First-principles data

Task: estimate the PBEsol+D3(BJ) result for AgInCuSn (Pm, monoclinic).
Answer: DOS within ~0.2 eV of E$_{F}$ 0.366 states/eV per atom

Q: What does WC give for WB$_{4}$ (tungsten tetraboride) (Immm, orthorhombic)?
A: The DOS within ~0.2 eV of E$_{F}$ is 0.082 states/eV per atom.

Task: estimate the rev-vdW-DF2 result for AuBNBr (P3m1, trigonal) (on the lattice of AuBNCl) (remark: doubtful).
Answer: DOS within ~0.2 eV of E$_{F}$ 0.259 states/eV per atom

Task: estimate the PBEsol result for TiTaCo$_{6}$ (P4/mmm, tetragonal) (-2% uniaxial strain along [100]).
Answer: DOS within ~0.2 eV of E$_{F}$ 1.124 states/eV per atom, energy relative to the unstrained structure 3.569 meV/atom and σ (uniaxial, tension positive) -4.890 GPa

Q: What does optB88-vdW give for CuSnO$_{2}$ (P4mm, tetragonal) (-1% biaxial strain in the (001) plane) (remark: doubtful)?
A: The DOS within ~0.2 eV of E$_{F}$ is 0.252 states/eV per atom.

Q: What does revPBE give for Sn$_{2}$SbVO$_{6}$ (Pmm2, orthorhombic) (on the lattice of Pb2SbVO6)?
A: The DOS within ~0.2 eV of E$_{F}$ is 0.188 states/eV per atom, the spin polarisation near the Fermi level is 68.29 % and the maximum site-projected spin moment is 1.103 μB.

Q: What does PBE give for W$_{2}$CoB$_{2}$ (Immm, orthorhombic) (at 2 GPa)?
A: The DOS within ~0.2 eV of E$_{F}$ is 0.473 states/eV per atom.

Task: estimate the LDA result for Ge2Zn2SeTe3 (P4/mmm) (remark: doubtful).
Answer: DOS within ~0.2 eV of E$_{F}$ 0.227 states/eV per atom

Q: What does PBE give for Au4C3 (R-3m)?
A: The DOS within ~0.2 eV of E$_{F}$ is 0.436 states/eV per atom.

Task: estimate the revPBE result for PdSi (palladium monosilicide) (P2$_{1}$3, cubic).
Answer: DOS within ~0.2 eV of E$_{F}$ 0.317 states/eV per atom

Task: estimate the PBEsol result for NiPt (Pm-3m, cubic) (at 1.5 GPa).
Answer: DOS within ~0.2 eV of E$_{F}$ 1.646 states/eV per atom and average Fermi velocity 3.220 10⁵ m/s

Q: What does PBEsol give for TaTiRu$_{2}$Co$_{2}$ (Imm2, orthorhombic) (-1.5% biaxial strain in the (010) plane)?
A: The DOS within ~0.2 eV of E$_{F}$ is 1.192 states/eV per atom, the energy relative to the unstrained structure is 8.621 meV/atom and the average in-plane normal stress (+ tensile, − compressive) is -6.538 GPa.

Q: What does LDA give for FeB-type TiSi (Pnma) (+1.5% uniaxial strain along [100])?
A: The DOS within ~0.2 eV of E$_{F}$ is 0.312 states/eV per atom.

Task: estimate the LDA result for W2NbCN2 (Pm).
Answer: DOS within ~0.2 eV of E$_{F}$ 0.353 states/eV per atom

Q: What does PBEsol give for BaCaSb$_{4}$ (Pm, monoclinic) (+1.6% biaxial strain in the (001) plane, other dimensions held) (remark: doubtful)?
A: The DOS within ~0.2 eV of E$_{F}$ is 0.252 states/eV per atom.

Q: What does PBEsol give for CrMoN$_{2}$ (P4/mmm, tetragonal)?
A: The DOS within ~0.2 eV of E$_{F}$ is 0.732 states/eV per atom, the average Fermi velocity is 3.782 10⁵ m/s, the spin polarisation near the Fermi level is 7.77 % and the maximum site-projected spin moment is 2.259 μB.

Task: estimate the vdW-DF-C09 result for HfMoS$_{4}$ (P-6m2, hexagonal) (-1.5% biaxial strain in the (0001) plane) (remark: doubtful).
Answer: DOS within ~0.2 eV of E$_{F}$ 0.127 states/eV per atom

Q: What does WC give for HfNbC$_{2}$ (P4/mmm, tetragonal) (-1.6% biaxial strain in the (100) plane)?
A: The DOS within ~0.2 eV of E$_{F}$ is 0.300 states/eV per atom and the average Fermi velocity is 7.070 10⁵ m/s.

Q: What does PBE give for Ni$_{2}$GeSi (Pmc2$_{1}$, orthorhombic) (+6.75% shear strain between [010] and [001])?
A: The DOS within ~0.2 eV of E$_{F}$ is 0.312 states/eV per atom, the energy relative to the unstrained structure is 21.06 meV/atom and the shear stress τ is 7.619 GPa.

Task: estimate the PBEsol result for Cd$_{2}$ZrSiO$_{6}$ (Fm-3m, cubic) (remark: doubtful).
Answer: DOS within ~0.2 eV of E$_{F}$ 0.017 states/eV per atom

Task: estimate the r²SCAN result for a nanosheet of PdBr$_{2}$ (palladium(II) bromide).
Answer: DOS within ~0.2 eV of E$_{F}$ 2.232 states/eV per atom

Task: estimate the PW91 result for NaCdO$_{2}$ (R-3m, rhombohedral).
Answer: DOS within ~0.2 eV of E$_{F}$ 1.373 states/eV per atom and average Fermi velocity 1.155 10⁵ m/s

Task: estimate the revPBE+D3(BJ) result for rock-salt InAs (Fm-3m).
Answer: DOS within ~0.2 eV of E$_{F}$ 0.566 states/eV per atom and average Fermi velocity 8.148 10⁵ m/s

Q: What does PBEsol give for delafossite PdCoO2 (R-3m) (+2% biaxial strain in the (0001) plane) (remark: doubtful)?
A: The DOS within ~0.2 eV of E$_{F}$ is 0.157 states/eV per atom.

Q: What does SCAN give for TiCoPdSn (F-43m, cubic) (at 15 GPa)?
A: The DOS within ~0.2 eV of E$_{F}$ is 0.822 states/eV per atom and the average Fermi velocity is 2.624 10⁵ m/s.

Q: What does PBE give for CeNiSi$_{2}$ (Cmcm, orthorhombic)?
A: The DOS within ~0.2 eV of E$_{F}$ is 1.195 states/eV per atom.

Task: estimate the PBE result for Ti4Cu5Ni (P4/mmm) (remark: doubtful).
Answer: DOS within ~0.2 eV of E$_{F}$ 0.907 states/eV per atom and maximum site-projected spin moment 0.571 μB

Q: What does PBE+D3(BJ) give for TaReS$_{2}$Te$_{2}$ (P3m1, trigonal) (+0.75% biaxial strain in the (0001) plane)?
A: The DOS within ~0.2 eV of E$_{F}$ is 0.842 states/eV per atom, the energy relative to the unstrained structure is 1.002 meV/atom and the average in-plane normal stress (+ tensile, − compressive) is 0.950 GPa.

Q: What does PBE give for KRbCo$_{2}$F$_{6}$ (Fm-3m, cubic)?
A: The DOS within ~0.2 eV of E$_{F}$ is 1.536 states/eV per atom and the maximum site-projected spin moment is 2.496 μB.

Q: What does LDA give for Mn$_{3}$PtAu$_{2}$Sb$_{3}$ (P3m1, trigonal) (on the lattice of Mn3PtNi2Sb3)?
A: The DOS within ~0.2 eV of E$_{F}$ is 0.502 states/eV per atom, the spin polarisation near the Fermi level is -35.27 % and the maximum site-projected spin moment is 4.000 μB.

Q: What does r²SCAN give for TaNbC2 (R-3m) (at 5 GPa)?
A: The DOS within ~0.2 eV of E$_{F}$ is 0.323 states/eV per atom and the average Fermi velocity is 7.848 10⁵ m/s.

Q: What does PBE give for Nb$_{3}$B$_{4}$ (Immm, orthorhombic) (-1% biaxial strain in the (001) plane)?
A: The DOS within ~0.2 eV of E$_{F}$ is 0.298 states/eV per atom, the energy relative to the unstrained structure is 4.152 meV/atom and the average in-plane normal stress (+ tensile, − compressive) is -6.194 GPa.